{"compound": "GaAs", "space_group": "F-43m, No. 216", "system": "three-layer (111) twin lamella, two interfaces together, periodic repeat of 59 Å", "method": "HSE06 on r2SCAN geometries", "remark": "not checked against measurements; a shift away from the gap comes only from the repetition", "calculated band gap reduction [eV]": 0.006, "valence band maximum relative to that of the perfect crystal [eV]": 0.015, "conduction band offset relative to the perfect crystal (positive upward) [eV]": 0.010}
{"compound": "GaP", "space_group": "P63mc, No. 186", "system": "(10-10) inversion domain boundary with the Holt structure, laterally translated relative to the ideal structure, repeat distance of 30 Å", "method": "DFT-r2SCAN", "remark": "not checked against measurements", "calculated band gap reduction [eV]": 0.391, "valence band maximum relative to that of the perfect crystal [eV]": 0.264, "conduction band offset relative to the perfect crystal (positive upward) [eV]": -0.127}
{"compound": "InAs", "space_group": "F-43m, No. 216", "system": "coherent twin interface on the (111) plane, rotation twin, in-plane biaxial strain of −2%, repeat distance 36 Å along the normal", "method": "DFT-r2SCAN", "remark": "not checked against measurements; a shift away from the gap comes only from the repetition", "calculated band gap reduction [eV]": -0.004, "valence band maximum relative to that of the perfect crystal [eV]": 0.005, "conduction band offset relative to the perfect crystal (positive upward) [eV]": 0.009}
{"compound": "AlAs", "space_group": "F-43m, No. 216", "system": "intrinsic stacking fault (ISF) on (111), 3% out-of-plane compression, with work against the resulting constant stress counted in the energy, periodic array with 45 Å spacing", "method": "TASK on r2SCAN geometries", "remark": "not checked against measurements; a shift away from the gap comes only from the repetition", "calculated band gap reduction [eV]": -0.036, "valence band maximum relative to that of the perfect crystal [eV]": -0.001, "conduction band offset relative to the perfect crystal (positive upward) [eV]": 0.035}
{"compound": "ZnS", "space_group": "P63mc", "system": "I2 stacking fault on (0001), repeated every 50 Å", "method": "DFT-r2SCAN", "remark": "not checked against measurements; a shift away from the gap comes only from the repetition", "calculated band gap reduction [eV]": 0.012, "valence band maximum relative to that of the perfect crystal [eV]": -0.001, "conduction band offset relative to the perfect crystal (positive upward) [eV]": -0.013}
{"compound": "Ge", "space_group": "Fd-3m, No. 227", "system": "coherent twin interface on the (111) plane, ε⊥ = +3% (tension positive), energies as enthalpies at the resulting constant normal stress, period 34 Å", "method": "TASK on r2SCAN geometries", "remark": "not checked against measurements; a shift away from the gap comes only from the repetition", "calculated band gap reduction [eV]": 0.004, "valence band maximum relative to that of the perfect crystal [eV]": 0.013, "conduction band offset relative to the perfect crystal (positive upward) [eV]": 0.009}
{"compound": "CdS", "space_group": "P63mc, No. 186", "system": "IDB* inversion domain boundary on (10-10), slid off the ideal structure parallel to the fault plane, biaxially compressed by 2% in that plane, fault repeat distance 30 Å", "method": "HSE06 on r2SCAN geometries", "remark": "not checked against measurements; a shift away from the gap comes only from the repetition", "calculated band gap reduction [eV]": -0.004, "valence band maximum relative to that of the perfect crystal [eV]": 0.008, "conduction band offset relative to the perfect crystal (positive upward) [eV]": 0.011}
{"compound": "GaN", "space_group": "F-43m, No. 216", "system": "extrinsic (extra-plane) stacking fault on (111), periodic images 49 Å apart", "method": "HSE06 on r2SCAN geometries", "remark": "a shift away from the gap comes only from the repetition; may be wrong, to judge by measurements", "calculated band gap reduction [eV]": 0.020, "valence band maximum relative to that of the perfect crystal [eV]": 0.032, "conduction band offset relative to the perfect crystal (positive upward) [eV]": 0.012}
{"compound": "AlSb", "space_group": "F-43m, No. 216", "system": "intrinsic stacking fault (ISF) on (111), εxx = εyy = +2% with x and y in the plane, one per 49 Å in a periodic cell", "method": "TASK on r2SCAN geometries", "remark": "not checked against measurements; a shift away from the gap comes only from the repetition", "calculated band gap reduction [eV]": 0.127, "valence band maximum relative to that of the perfect crystal [eV]": -0.005, "conduction band offset relative to the perfect crystal (positive upward) [eV]": -0.131}
{"compound": "SiC", "space_group": "P63mc, No. 186", "system": "stacking fault with Zhdanov notation (4,3) on (0001), 6H stacking, Zhdanov indices ordered towards the Si face, with a fault periodicity of 48 Å", "method": "TASK on r2SCAN geometries", "remark": "not checked against measurements", "calculated band gap reduction [eV]": 0.185, "valence band maximum relative to that of the perfect crystal [eV]": 0.002, "conduction band offset relative to the perfect crystal (positive upward) [eV]": -0.183}
{"compound": "ZnTe", "space_group": "F-43m, No. 216", "system": "four-layer hexagonal inclusion on (111), two interfaces together, periodic repeat of 57 Å", "method": "TASK on r2SCAN geometries", "remark": "not checked against measurements; a shift away from the gap comes only from the repetition", "calculated band gap reduction [eV]": 0.000, "valence band maximum relative to that of the perfect crystal [eV]": 0.014, "conduction band offset relative to the perfect crystal (positive upward) [eV]": 0.014}
{"compound": "ZnSe", "space_group": "F-43m", "system": "shifted antiphase boundary on (110), after sliding sideways from the ideal structure, repeated every 30 Å", "method": "TASK on r2SCAN geometries", "remark": "not checked against measurements; a shift away from the gap comes only from the repetition", "calculated band gap reduction [eV]": 0.064, "valence band maximum relative to that of the perfect crystal [eV]": 0.106, "conduction band offset relative to the perfect crystal (positive upward) [eV]": 0.042}
{"compound": "InN", "space_group": "P63mc, No. 186", "system": "intrinsic I1 fault on the (0001) plane, in-plane biaxial strain of −2% (negative = compressive), periodic array with 49 Å spacing", "method": "HSE06 on r2SCAN geometries", "remark": "not checked against measurements", "calculated band gap reduction [eV]": 0.020, "valence band maximum relative to that of the perfect crystal [eV]": 0.009, "conduction band offset relative to the perfect crystal (positive upward) [eV]": -0.011, "calculated band gap of the perfect crystal [eV]": 0.671}